Simulation summary

According to r²SCAN+U+rVV10, RbCuInBr6 (P1) has a Rb 4p orbital occupancy per atom of 6.0, a centroid of the occupied Rb 4p PDOS (E_VBM = 0) of -9.41 eV, a Cu 3d orbital occupancy per atom of 9.5, a centroid of the occupied Cu 3d PDOS (E_VBM = 0) of -3.29 eV, an In 5s orbital occupancy per atom of 0.9 and a centroid of the occupied In 5s PDOS (E_VBM = 0) of -5.85 eV.
At the DFT (r2SCAN) level, monoclinic Co17Sc2C2 (C2/m) shows a Sc 3d orbital occupancy per atom of 1.9, a mean energy of the filled scandium 3d states measured from the Fermi level of -2.57 eV, a Co 3d orbital occupancy per atom of 7.7, a mean energy of the filled cobalt 3d states measured from the Fermi level of -2.95 eV, a C 2p orbital occupancy per atom of 3.5 and a mean energy of the filled carbon 2p states measured from the Fermi level of -5.04 eV.
According to DFT (r2SCAN), rhombohedral Na2PtB2O6 (R-3) has a Pt 5d orbital occupancy per atom of 7.7, a centroid of the occupied Pt 5d PDOS (E_VBM = 0) of -3.29 eV, a B 2p orbital occupancy per atom of 1.0, a centroid of the occupied B 2p PDOS (E_VBM = 0) of -5.12 eV, an O 2p orbital occupancy per atom of 5.0 and a centroid of the occupied O 2p PDOS (E_VBM = 0) of -3.56 eV.
According to r²SCAN+rVV10, monoclinic Tl3CsCl6 (P2_1/c) has a Cs 5p orbital occupancy per atom of 6.0, a centroid of the occupied Cs 5p PDOS (E_VBM = 0) of -6.75 eV, a Tl 6s orbital occupancy per atom of 1.6, a centroid of the occupied Tl 6s PDOS (E_VBM = 0) of -3.48 eV, a Tl 6p orbital occupancy per atom of 0.9 and a Cl 3p orbital occupancy per atom of 5.5.
At the DFT (r2SCAN) level, orthorhombic SrSbO2Te (Cmcm) shows a Sb 5s orbital occupancy per atom of 1.5, a centroid of the occupied Sb 5s PDOS (E_VBM = 0) of -6.96 eV, a Sb 5p orbital occupancy per atom of 1.6, a centroid of the occupied Sb 5p PDOS (E_VBM = 0) of -4.21 eV, an O 2p orbital occupancy per atom of 5.1 and a centroid of the occupied O 2p PDOS (E_VBM = 0) of -3.81 eV.
According to DFT (r2SCAN), tetragonal SnAlPd6 (P4/mmm) has a Pd 4d orbital occupancy per atom of 9.3, a mean energy of the filled palladium 4d states measured from the Fermi level of -2.73 eV, an Al 3p orbital occupancy per atom of 1.9, a mean energy of the filled aluminum 3p states measured from the Fermi level of -3.86 eV, a Sn 5s orbital occupancy per atom of 1.4 and a mean energy of the filled tin 5s states measured from the Fermi level of -7.42 eV.
At the r²SCAN+rVV10 level, monoclinic CdKBr2Cl (P2_1/m) shows a K 3p orbital occupancy per atom of 6.0, a centroid of the occupied K 3p PDOS (E_VBM = 0) of -11.67 eV, a Cd 4d orbital occupancy per atom of 10, a centroid of the occupied Cd 4d PDOS (E_VBM = 0) of -6.96 eV, a Br 4p orbital occupancy per atom of 5.7 and a centroid of the occupied Br 4p PDOS (E_VBM = 0) of -1.40 eV.
According to DFT (r2SCAN), orthorhombic In2Y5O2 (Imma) has an Y 4d orbital occupancy per atom of 1.8, a mean energy of the filled yttrium 4d states measured from the Fermi level of -2.63 eV, an In 5s orbital occupancy per atom of 1.2, a mean energy of the filled indium 5s states measured from the Fermi level of -5.91 eV, an In 5p orbital occupancy per atom of 2.6 and a mean energy of the filled indium 5p states measured from the Fermi level of -1.78 eV.
According to DFT (r2SCAN), hexagonal In2Pt4YCa (P-6m2) has an Y 4d orbital occupancy per atom of 2.0, a mean energy of the filled yttrium 4d states measured from the Fermi level of -2.96 eV, a Pt 5d orbital occupancy per atom of 9.1, a mean energy of the filled platinum 5d states measured from the Fermi level of -3.07 eV, an In 5s orbital occupancy per atom of 1.3 and a mean energy of the filled indium 5s states measured from the Fermi level of -6.08 eV.
According to DFT (r2SCAN), orthorhombic Ga8Au2Pt3 (Cmmm) has a Pt 5d orbital occupancy per atom of 9.0, a mean energy of the filled platinum 5d states measured from the Fermi level of -4.13 eV, an Au 5d orbital occupancy per atom of 9.5, a mean energy of the filled gold 5d states measured from the Fermi level of -5.85 eV, a Ga 4s orbital occupancy per atom of 1.2 and a mean energy of the filled gallium 4s states measured from the Fermi level of -6.82 eV.
According to r²SCAN+rVV10, triclinic C20H20F6PS12 (P1) has a S 3p orbital occupancy per atom of 3.7, a mean energy of the filled sulfur 3p states measured from the Fermi level of -5.02 eV, a F 2p orbital occupancy per atom of 5.4 and a mean energy of the filled fluorine 2p states measured from the Fermi level of -6.70 eV.
At the DFT (r2SCAN) level, monoclinic Al4Ga2Ag5 (C2/m) shows an Ag 4d orbital occupancy per atom of 9.8, a mean energy of the filled silver 4d states measured from the Fermi level of -5.47 eV, a Ga 4s orbital occupancy per atom of 1.3, a mean energy of the filled gallium 4s states measured from the Fermi level of -5.83 eV, a Ga 4p orbital occupancy per atom of 2.1 and a mean energy of the filled gallium 4p states measured from the Fermi level of -3.44 eV.
At the DFT (r2SCAN) level, cubic CoFeZrHf (F-43m) shows a Hf 5d orbital occupancy per atom of 3.1, a mean energy of the filled hafnium 5d states measured from the Fermi level of -2.28 eV, a Zr 4d orbital occupancy per atom of 3.2, a mean energy of the filled zirconium 4d states measured from the Fermi level of -2.33 eV, a Fe 3d orbital occupancy per atom of 6.9 and a mean energy of the filled iron 3d states measured from the Fermi level of -1.53 eV.
According to r²SCAN+rVV10, cubic RhRbCs2Cl6 (Fm-3m) has a Cl 3p orbital occupancy per atom of 5.6 and a centroid of the occupied Cl 3p PDOS (E_VBM = 0) of -2.21 eV.
At the DFT (r2SCAN) level, RhIrPt2 (I-4m2) shows a Rh 4d orbital occupancy per atom of 8.2, a mean energy of the filled rhodium 4d states measured from the Fermi level of -3.05 eV, an Ir 5d orbital occupancy per atom of 7.8, a mean energy of the filled iridium 5d states measured from the Fermi level of -3.46 eV, a Pt 5d orbital occupancy per atom of 8.8 and a mean energy of the filled platinum 5d states measured from the Fermi level of -3.97 eV.
According to DFT (r2SCAN), trigonal Nb10Ge6S (P-31m) has a S 3p orbital occupancy per atom of 4.1 and a mean energy of the filled sulfur 3p states measured from the Fermi level of -6.81 eV.
According to r²SCAN+rVV10, monoclinic C23H15BrO (P2_1) has a C 2p orbital occupancy per atom of 2.8, a centroid of the occupied C 2p PDOS (E_VBM = 0) of -5.26 eV, a H 1s orbital occupancy per atom of 0.7, a centroid of the occupied H 1s PDOS (E_VBM = 0) of -6.16 eV, an O 2p orbital occupancy per atom of 4.1 and a centroid of the occupied O 2p PDOS (E_VBM = 0) of -4.95 eV.
At the r²SCAN+rVV10 level, tetragonal MnAg4Te4 (I-42m) shows a Te 5p orbital occupancy per atom of 4.7 and a mean energy of the filled tellurium 5p states measured from the Fermi level of -2.55 eV.
According to DFT (r2SCAN), tetragonal Ga2NiTi2 (P4/mbm) has a Ti 3d orbital occupancy per atom of 2.9, a mean energy of the filled titanium 3d states measured from the Fermi level of -1.52 eV, a Ni 3d orbital occupancy per atom of 8.8, a mean energy of the filled nickel 3d states measured from the Fermi level of -1.93 eV, a Ga 4s orbital occupancy per atom of 1.2 and a mean energy of the filled gallium 4s states measured from the Fermi level of -6.94 eV.
According to DFT (r2SCAN), Ca2ZnGe2O7 (P-421m) has an O 2p orbital occupancy per atom of 5.2 and a centroid of the occupied O 2p PDOS (E_VBM = 0) of -2.14 eV.
At the r²SCAN+rVV10 level, monoclinic C7H17CoF3N5O6S (P2_1) shows a N 2p orbital occupancy per atom of 4.0, a centroid of the occupied N 2p PDOS (E_VBM = 0) of -5.55 eV, a H 1s orbital occupancy per atom of 0.6, a centroid of the occupied H 1s PDOS (E_VBM = 0) of -6.11 eV, a S 3p orbital occupancy per atom of 1.4 and a centroid of the occupied S 3p PDOS (E_VBM = 0) of -6.77 eV.
According to r²SCAN+rVV10, monoclinic PuBiK2S4 (P2/m) has a Pu 5f orbital occupancy per atom of 5.3, a centroid of the occupied Pu 5f PDOS (E_VBM = 0) of -0.51 eV, a S 3p orbital occupancy per atom of 4.8 and a centroid of the occupied S 3p PDOS (E_VBM = 0) of -2.70 eV.
According to r²SCAN+rVV10, Sr5SbP2 (I4/mcm) has a Sb 5s orbital occupancy per atom of 1.8, a centroid of the occupied Sb 5s PDOS (E_VBM = 0) of -8.79 eV, a Sb 5p orbital occupancy per atom of 4.9, a centroid of the occupied Sb 5p PDOS (E_VBM = 0) of -1.93 eV, a P 3p orbital occupancy per atom of 4.9 and a centroid of the occupied P 3p PDOS (E_VBM = 0) of -1.97 eV.
At the r²SCAN+rVV10 level, monoclinic UCe2Na3Se6 (C2/m) shows a Ce 5d orbital occupancy per atom of 1.8, a Ce 4f orbital occupancy per atom of 1.2, a centroid of the occupied Ce 4f PDOS (E_VBM = 0) of -0.48 eV, a U 6d orbital occupancy per atom of 2.0, a U 5f orbital occupancy per atom of 3.1 and a centroid of the occupied U 5f PDOS (E_VBM = 0) of -0.25 eV.